Computed values

We ran r²SCAN on cubic K₃CeF₈ (space group Pm-3m) and found that its plasma frequency is 0.59 eV, its rms Fermi velocity is 0.57 ×10⁵ m/s, its resistivity times mean free path is 86.5 ×10⁻¹⁶ Ω m² and its spin polarisation of current is -100 %. When MnRh2Ga3 (space group P4/mmm) is calculated with r²SCAN, the plasma frequency is 3.73 eV, the rms Fermi velocity is 5.34 ×10⁵ m/s, the resistivity times mean free path is 20.1 ×10⁻¹⁶ Ω m², the lowest plasma frequency is 3.61 eV, the highest plasma frequency is 3.79 eV and the resistivity times mean free path along best axis is 18.9 ×10⁻¹⁶ Ω m². When Mo12Al3Si (space group Pmmm) is calculated with r²SCAN, the plasma frequency is 4.31 eV, the rms Fermi velocity is 4.59 ×10⁵ m/s, the resistivity times mean free path is 13.0 ×10⁻¹⁶ Ω m², the lowest plasma frequency is 3.95 eV, the highest plasma frequency is 4.48 eV and the resistivity times mean free path along best axis is 11.9 ×10⁻¹⁶ Ω m². When rhombohedral Lu₃Mg₂MnS₈ (space group R-3m) is calculated with r²SCAN, the plasma frequency is 0.92 eV, the rms Fermi velocity is 1.87 ×10⁵ m/s, the resistivity times mean free path is 120 ×10⁻¹⁶ Ω m², the lowest plasma frequency is 0.84 eV, the highest plasma frequency is 1.05 eV and the resistivity times mean free path along best axis is 93.1 ×10⁻¹⁶ Ω m². When orthorhombic YbBi₂ (space group Cmcm) is calculated with r2SCAN+rVV10, the plasma frequency is 4.30 eV, the rms Fermi velocity is 6.24 ×10⁵ m/s, the resistivity times mean free path is 18.7 ×10⁻¹⁶ Ω m², the lowest plasma frequency is 1.89 eV, the highest plasma frequency is 5.34 eV and the resistivity times mean free path along best axis is 12.2 ×10⁻¹⁶ Ω m². We ran r²SCAN on orthorhombic HfCo (space group Immm) and found that its plasma frequency is 3.21 eV, its rms Fermi velocity is 3.48 ×10⁵ m/s, its resistivity times mean free path is 18.0 ×10⁻¹⁶ Ω m², its lowest plasma frequency is 1.93 eV, its highest plasma frequency is 3.79 eV and its resistivity times mean free path along best axis is 13.0 ×10⁻¹⁶ Ω m². We ran r²SCAN on orthorhombic Cu₅AuZn₂ (space group Pbam) and found that its plasma frequency is 7.05 eV, its rms Fermi velocity is 9.62 ×10⁵ m/s, its resistivity times mean free path is 10.0 ×10⁻¹⁶ Ω m², its lowest plasma frequency is 6.87 eV, its highest plasma frequency is 7.20 eV and its resistivity times mean free path along best axis is 9.63 ×10⁻¹⁶ Ω m². We ran r2SCAN+rVV10 on cubic Ba₂ScHfS₆ (space group Fm-3m) and found that its plasma frequency is 2.25 eV, its rms Fermi velocity is 3.45 ×10⁵ m/s and its resistivity times mean free path is 33.9 ×10⁻¹⁶ Ω m².